Calculated properties

## SrFe4Al8 (I4/mmm, no. 139)
DFT (r2SCAN) results
remark: metallic, and in good metals electrons carry most of the heat
K/G: 1.26
longitudinal wave velocity: 6.72 km/s
shear-wave speed cs: 4.18 km/s
mean sound speed: 4.60 km/s
Debye temperature TD: 552 K
minimum lattice thermal conductivity κ_min: 1.4 W/mK

## Cs2LiIr(CN)6 (Fm-3m)
DFT (r2SCAN) results
K/G: 5.41
longitudinal wave velocity: 3.22 km/s
shear-wave speed cs: 1.24 km/s
mean sound speed: 1.41 km/s
Debye temperature TD: 156 K
minimum lattice thermal conductivity κ_min: 0.44 W/mK

## Ca4Mg4Fe3H22 (P-43m, no. 215)
DFT (r2SCAN) results
K/G: 1.38
longitudinal wave velocity: 7.14 km/s
shear-wave speed cs: 4.34 km/s
mean sound speed: 4.79 km/s
Debye temperature TD: 690 K
minimum lattice thermal conductivity κ_min: 2.1 W/mK

## AuIrTe2 (R-3m)
r2SCAN+rVV10 results
K/G: 3.82
longitudinal wave velocity: 3.52 km/s
shear-wave speed cs: 1.55 km/s
mean sound speed: 1.75 km/s
Debye temperature TD: 174 K
minimum lattice thermal conductivity κ_min: 0.41 W/mK

## Y2Sc2Ge2O (I4/mmm, no. 139)
DFT (r2SCAN) results
remark: metallic, and in good metals electrons carry most of the heat
K/G: 1.51
longitudinal wave velocity: 5.98 km/s
shear-wave speed cs: 3.54 km/s
mean sound speed: 3.92 km/s
Debye temperature TD: 432 K
minimum lattice thermal conductivity κ_min: 0.99 W/mK

## Cs2PSe5 (P-1, no. 2)
r2SCAN+rVV10 results
K/G: 1.99
longitudinal wave velocity: 2.37 km/s
shear-wave speed cs: 1.30 km/s
mean sound speed: 1.45 km/s
Debye temperature TD: 133 K
minimum lattice thermal conductivity κ_min: 0.26 W/mK

## V2Ir3Zn (P4/mmm, no. 123)
DFT (r2SCAN) results
remark: metallic, and in good metals electrons carry most of the heat
K/G: 2.05
longitudinal wave velocity: 5.30 km/s
shear-wave speed cs: 2.88 km/s
mean sound speed: 3.21 km/s
Debye temperature TD: 399 K
minimum lattice thermal conductivity κ_min: 1.1 W/mK

## Ti5Pd (P4/mmm)
DFT (r2SCAN) results
remark: metallic, and in good metals electrons carry most of the heat
K/G: 3.34
longitudinal wave velocity: 5.35 km/s
shear-wave speed cs: 2.47 km/s
mean sound speed: 2.79 km/s
Debye temperature TD: 324 K
minimum lattice thermal conductivity κ_min: 0.88 W/mK

## LuNiGe (Pnma)
DFT (r2SCAN) results
remark: metallic, and in good metals electrons carry most of the heat
K/G: 1.78
longitudinal wave velocity: 4.62 km/s
shear-wave speed cs: 2.62 km/s
mean sound speed: 2.91 km/s
Debye temperature TD: 340 K
minimum lattice thermal conductivity κ_min: 0.84 W/mK

## YCu5Al7 (Imm2, no. 44)
DFT (r2SCAN) results
remark: metallic, and in good metals electrons carry most of the heat
K/G: 1.45
longitudinal wave velocity: 6.64 km/s
shear-wave speed cs: 3.98 km/s
mean sound speed: 4.41 km/s
Debye temperature TD: 537 K
minimum lattice thermal conductivity κ_min: 1.4 W/mK

## Sc2Ir3Ge (R-3m, no. 166)
DFT (r2SCAN) results
remark: metallic, and in good metals electrons carry most of the heat
K/G: 2.40
longitudinal wave velocity: 5.05 km/s
shear-wave speed cs: 2.61 km/s
mean sound speed: 2.92 km/s
Debye temperature TD: 343 K
minimum lattice thermal conductivity κ_min: 0.89 W/mK

## PdPt4InGe (P4/mmm)
DFT (r2SCAN) results
remark: metallic, and in good metals electrons carry most of the heat
K/G: 2.99
longitudinal wave velocity: 4.31 km/s
shear-wave speed cs: 2.08 km/s
mean sound speed: 2.33 km/s
Debye temperature TD: 274 K
minimum lattice thermal conductivity κ_min: 0.73 W/mK

## Sr14Sn3As12 (R3, no. 146)
r2SCAN+rVV10 results
K/G: 1.60
longitudinal wave velocity: 4.02 km/s
shear-wave speed cs: 2.35 km/s
mean sound speed: 2.60 km/s
Debye temperature TD: 251 K
minimum lattice thermal conductivity κ_min: 0.51 W/mK

## LaNiAu2 (Cmcm, no. 63)
DFT (r2SCAN) results
remark: metallic, and in good metals electrons carry most of the heat
K/G: 3.09
longitudinal wave velocity: 3.57 km/s
shear-wave speed cs: 1.70 km/s
mean sound speed: 1.91 km/s
Debye temperature TD: 210 K
minimum lattice thermal conductivity κ_min: 0.53 W/mK

## Yb2Zn17 (R-3m, no. 166)
DFT (r2SCAN) results
remark: metallic, and in good metals electrons carry most of the heat
K/G: 1.76
longitudinal wave velocity: 4.30 km/s
shear-wave speed cs: 2.44 km/s
mean sound speed: 2.71 km/s
Debye temperature TD: 324 K
minimum lattice thermal conductivity κ_min: 0.82 W/mK

## VCo6Al5 (Cmmm, no. 65)
DFT (r2SCAN) results
remark: metallic, and in good metals electrons carry most of the heat
K/G: 1.48
longitudinal wave velocity: 7.34 km/s
shear-wave speed cs: 4.38 km/s
mean sound speed: 4.84 km/s
Debye temperature TD: 638 K
minimum lattice thermal conductivity κ_min: 1.8 W/mK